Simulation summary

Compound	Symmetry	Functional	Result
Sr6PdAu2	Pnnm	r²SCAN	ω_p 1.41 eV; r.m.s. Fermi speed 2.99 ×10⁵ m/s; ρ_0λ product 79.9 ×10⁻¹⁶ Ω m²; minimum plasma energy ħω_p 1.21 eV; plasma frequency along the direction where it is highest 1.70 eV; product of resistivity and electron mean free path along the most favourable axis 57.4 ×10⁻¹⁶ Ω m²
SrRhAs	I41md	r²SCAN	ω_p 2.88 eV; r.m.s. Fermi speed 3.49 ×10⁵ m/s; ρ_0λ product 25.4 ×10⁻¹⁶ Ω m²; minimum plasma energy ħω_p 2.81 eV; plasma frequency along the direction where it is highest 3.01 eV; product of resistivity and electron mean free path along the most favourable axis 21.7 ×10⁻¹⁶ Ω m²
La4GeSbN	Cmcm	r2SCAN+rVV10	ω_p 2.26 eV; r.m.s. Fermi speed 3.25 ×10⁵ m/s; ρ_0λ product 34.0 ×10⁻¹⁶ Ω m²; minimum plasma energy ħω_p 1.54 eV; plasma frequency along the direction where it is highest 2.58 eV; product of resistivity and electron mean free path along the most favourable axis 26.6 ×10⁻¹⁶ Ω m²
cubic Y3Ni6Al2	Im-3m, cubic	r²SCAN	ω_p 2.21 eV; r.m.s. Fermi speed 2.36 ×10⁵ m/s; ρ_0λ product 27.6 ×10⁻¹⁶ Ω m²
Sc3IrZn2	Cmmm	r²SCAN	ω_p 3.98 eV; r.m.s. Fermi speed 4.29 ×10⁵ m/s; ρ_0λ product 13.9 ×10⁻¹⁶ Ω m²; minimum plasma energy ħω_p 3.37 eV; plasma frequency along the direction where it is highest 4.38 eV; product of resistivity and electron mean free path along the most favourable axis 11.5 ×10⁻¹⁶ Ω m²
tetragonal Sr2MgPd4As3	P-4m2, tetragonal	r²SCAN	ω_p 3.70 eV; r.m.s. Fermi speed 4.67 ×10⁵ m/s; ρ_0λ product 17.8 ×10⁻¹⁶ Ω m²; minimum plasma energy ħω_p 3.06 eV; plasma frequency along the direction where it is highest 3.98 eV; product of resistivity and electron mean free path along the most favourable axis 15.0 ×10⁻¹⁶ Ω m²
orthorhombic HfTiRh2	Cmcm, orthorhombic	r²SCAN	ω_p 4.40 eV; r.m.s. Fermi speed 3.92 ×10⁵ m/s; ρ_0λ product 10.8 ×10⁻¹⁶ Ω m²; minimum plasma energy ħω_p 3.96 eV; plasma frequency along the direction where it is highest 4.97 eV; product of resistivity and electron mean free path along the most favourable axis 8.36 ×10⁻¹⁶ Ω m²
orthorhombic Ti6InSb	Amm2, orthorhombic	r²SCAN	ω_p 1.55 eV; r.m.s. Fermi speed 1.71 ×10⁵ m/s; ρ_0λ product 37.4 ×10⁻¹⁶ Ω m²; minimum plasma energy ħω_p 1.14 eV; plasma frequency along the direction where it is highest 1.80 eV; product of resistivity and electron mean free path along the most favourable axis 27.7 ×10⁻¹⁶ Ω m²
tetragonal Sc5Rh4Pd	P4/mmm, tetragonal	r²SCAN	ω_p 4.27 eV; r.m.s. Fermi speed 5.34 ×10⁵ m/s; ρ_0λ product 16.2 ×10⁻¹⁶ Ω m²; minimum plasma energy ħω_p 3.27 eV; plasma frequency along the direction where it is highest 5.77 eV; product of resistivity and electron mean free path along the most favourable axis 9.56 ×10⁻¹⁶ Ω m²
monoclinic Ba8Pt4Au	Cm, monoclinic	r²SCAN	ω_p 1.29 eV; r.m.s. Fermi speed 2.55 ×10⁵ m/s; ρ_0λ product 80.8 ×10⁻¹⁶ Ω m²; minimum plasma energy ħω_p 1.04 eV; plasma frequency along the direction where it is highest 1.48 eV; product of resistivity and electron mean free path along the most favourable axis 63.4 ×10⁻¹⁶ Ω m²
monoclinic Co2IrNb4Se12	C2/m, monoclinic	r2SCAN+rVV10	ω_p 1.58 eV; r.m.s. Fermi speed 3.18 ×10⁵ m/s; ρ_0λ product 67.9 ×10⁻¹⁶ Ω m²; minimum plasma energy ħω_p 0.40 eV; plasma frequency along the direction where it is highest 2.66 eV; product of resistivity and electron mean free path along the most favourable axis 24.5 ×10⁻¹⁶ Ω m²
tetragonal La2Rh4As3P	P-4m2, tetragonal	r²SCAN	ω_p 3.38 eV; r.m.s. Fermi speed 3.77 ×10⁵ m/s; ρ_0λ product 17.8 ×10⁻¹⁶ Ω m²; minimum plasma energy ħω_p 2.04 eV; plasma frequency along the direction where it is highest 3.88 eV; product of resistivity and electron mean free path along the most favourable axis 13.7 ×10⁻¹⁶ Ω m²
La3Rh2B2N3	I4/mmm	r²SCAN	ω_p 3.60 eV; r.m.s. Fermi speed 6.12 ×10⁵ m/s; ρ_0λ product 24.0 ×10⁻¹⁶ Ω m²; minimum plasma energy ħω_p 2.83 eV; plasma frequency along the direction where it is highest 3.93 eV; product of resistivity and electron mean free path along the most favourable axis 20.0 ×10⁻¹⁶ Ω m²
rhombohedral Y2Zn16Ga	R3m, rhombohedral	r²SCAN	ω_p 4.31 eV; r.m.s. Fermi speed 7.76 ×10⁵ m/s; ρ_0λ product 21.8 ×10⁻¹⁶ Ω m²; minimum plasma energy ħω_p 4.06 eV; plasma frequency along the direction where it is highest 4.75 eV; product of resistivity and electron mean free path along the most favourable axis 18.9 ×10⁻¹⁶ Ω m²
hexagonal Hf3Zr3MnBi2	P-62m, hexagonal	r²SCAN	ω_p 2.03 eV; r.m.s. Fermi speed 2.82 ×10⁵ m/s; ρ_0λ product 35.5 ×10⁻¹⁶ Ω m²; minimum plasma energy ħω_p 0.94 eV; plasma frequency along the direction where it is highest 3.26 eV; product of resistivity and electron mean free path along the most favourable axis 14.1 ×10⁻¹⁶ Ω m²
tetragonal Mg4In15Ga	P4/mmm, tetragonal	r²SCAN	ω_p 7.06 eV; r.m.s. Fermi speed 11.4 ×10⁵ m/s; ρ_0λ product 12.0 ×10⁻¹⁶ Ω m²; minimum plasma energy ħω_p 6.32 eV; plasma frequency along the direction where it is highest 7.39 eV; product of resistivity and electron mean free path along the most favourable axis 10.9 ×10⁻¹⁶ Ω m²